Simulation summary

formula & space group & method & result \\
\hline
Zr2HfSe6 & No. 164 & r2SCAN+rVV10 shifted to the HSE06 gap & computed absorption onset relative to the band gap 0.86 eV; photon energy hν at the 10 per micron onset of direct absorption 2.03 eV; optical absorption coefficient for vertical transitions at a wavelength of 589 nm 13 per μm; photovoltaic efficiency limit of a 0.5 μm film from direct optical transitions 11.4 % \\
In3Pd2NiMg3 & No. 189 & r2SCAN meta-GGA & mean Bader basin volume V_Bader of Mg 6.2 Å³; mean Bader basin volume V_Bader of Ni 17.9 Å³; mean Bader basin volume V_Bader of Pd 27.8 Å³; mean Bader basin volume V_Bader of In 23.3 Å³ \\
Bi2FeSc8 & No. 71 & r2SCAN meta-GGA & magnetic moment 0.00 μB per atom \\
PdSb & No. 11 & r2SCAN meta-GGA & electronic density of states at the Fermi level N(E_F) 0.47 per eV per atom \\